{"formula": "N out-diffusion at the Al/Sc-terminated Al3Sc(111) surface", "case": "least strongly bound atom of the N adlayer (4.6 nm⁻², 4 per cell), from its lowest-energy site within 2.15 Å below the surface to its lowest-energy adsorption site, other adatoms remaining on the surface", "xc": "r2SCAN+rVV10 + harmonic transition-state theory on rescaled rev-vdW-DF2 geometries and vibrations", "remark": "not checked against measurements", "log10 k (k in s⁻¹) at 200 °C": 3.9, "log10 k (k in s⁻¹) at 300 °C": 5.5, "log10 k (k in s⁻¹) at 400 °C": 6.6}
{"formula": "the reaction cyclo[CCHCHCHCH]* → cyclo[CCCHCHCH]* + H* on Co/Si-terminated CoSi(100)", "xc": "RPBE//rev-vdW-DF2", "intrinsic activation energy of the surface step, from the adsorbed reactant [eV]": 1.02}